Simulation summary

crystal; space group; system; functional; remark; result
cubic In2O3; -; substitutional Cd impurity at the In site, on In bonded to 6 O at 2.19 Å on average, magnetization 2 μB per cell at charge +1 and 1 μB per cell at charge 0; HISS; "the same atoms are lower as another defect; the carrier changes its orbital on the way; such barriers missed their lab check, and real ones can be far lower"; Marcus electron-capture barrier, q = +1 0.44 eV
hexagonal GaN; -; complex of a substitutional O impurity at the N site and a substitutional S impurity at the N site, overall spin moment 1 μB when the defect charge is +1, 0 μB when it is 0; DD-r²SCAN; "one charge is never the lowest (negative U); the pair isn't bound at some charges; one vibration describes it poorly; from an extrapolated curve; such barriers missed their lab check, and real ones can be far lower"; "Marcus electron-capture barrier, q = +1 0.08 eV; Marcus barrier for valence-band hole capture by the 0 charge state 0.97 eV"
diamond cubic Si; Fd-3m; complex of Sb on a lattice site and Zn on a lattice site, overall spin moment 1 μB when the defect charge is 0, 0 μB when it is -1; hybrid DFT (HSE06); "the carrier changes its orbital on the way; such barriers missed their lab check, and real ones can be far lower"; "Marcus electron-capture barrier, q = 0 1.11 eV; Marcus barrier for valence-band hole capture by the -1 charge state 0.08 eV"
Ge-I; -; complex of N on a lattice site and Sn on a lattice site, overall spin moment 0 μB when the defect charge is +1, 1 μB when it is 0; DD-r²SCAN; "depends on the cell's size; such barriers missed their lab check, and real ones can be far lower"; "Marcus electron-capture barrier, q = +1 1.38 eV; classical thermal barrier for hole capture from the 1D configuration-coordinate model, starting charge state 0 0.35 eV; Marcus barrier for valence-band hole capture by the 0 charge state 0.43 eV"
α-Al2O3; R-3c; Re on Al's site, net spin 3 μB at charge +1 and 2 μB at charge 0; DFT (r2SCAN); such barriers missed their lab check, and real ones can be far lower; "Marcus electron-capture barrier, q = +1 0.97 eV; classical thermal barrier for hole capture from the 1D configuration-coordinate model, starting charge state 0 2.17 eV; Marcus barrier for valence-band hole capture by the 0 charge state 2.14 eV"
monoclinic HfO2; -; complex of a substitutional Mg impurity at the Hf site and an O vacancy, on O bonded to 3 Hf at 2.08 Å on average, magnetization 1 μB per cell at charge +1 and 0 μB per cell at charge 0; hybrid DFT (HSE06); "one charge is never the lowest (negative U); from an extrapolated curve; such barriers missed their lab check, and real ones can be far lower"; Marcus electron-capture barrier, q = +1 2.44 eV
ordered Hf0.5Zr0.5O2; Pc; complex of a substitutional Mg impurity at the Hf site and the H interstitial, overall spin moment 0 μB when the defect charge is +1, 1 μB when it is 0; DFT (r2SCAN); "one charge is never the lowest (negative U); one vibration describes it poorly; the host also self-traps holes; from an extrapolated curve; such barriers missed their lab check, and real ones can be far lower"; Marcus barrier for valence-band hole capture by the 0 charge state 0.47 eV
β-Ga2O3; C2/m; Al on Ga's site next to a vacancy of O, on the Ga site with 6 O neighbours at a mean 2.00 Å and the O site with 3 Ga neighbours at a mean 1.87 Å, net spin 1 μB at charge +1 and 0 μB at charge 0, in a metastable form at charge +1; HISS; "one charge is never the lowest (negative U); the pair isn't bound at some charges; such barriers missed their lab check, and real ones can be far lower"; Marcus electron-capture barrier, q = +1 0.22 eV